Computed values

Formula & Case & Theory & Remark & Average ICOHP of the intact Ge–Ge back bonds before surface modification, for a lifted surface Ge that binds 1 added Cl [eV] & Average back-bond ICOHP after modification (intact bonds to Ge only, lifted surface Ge coordinated to 1 added Cl) [eV] \\
\hline
Ge(111), with one Cl on each top Ge atom, after adsorbing 9.6 Cl per nm² & 1.25 nm² cell & r²SCAN+rVV10 & a rebuilt layer, which a real surface needn't reach; from a provisional projection & -5.28 & -5.13 \\